First-principles data

Task: estimate the scalar-relativistic r²SCAN result for an isolated system of one neutral magnesium atom and one neutral tantalum atom (lowest-energy electronic solution found).
Answer: ε_HOMO(R = 1.2 Å) -3.62 eV, ε_HOMO(R = 1.3 Å) -3.68 eV, ε_HOMO(R = 1.4 Å) -3.55 eV, ε_HOMO(R = 1.5 Å) -3.64 eV, ε_HOMO(R = 1.6 Å) -3.60 eV and ε_HOMO(R = 1.8 Å) -3.28 eV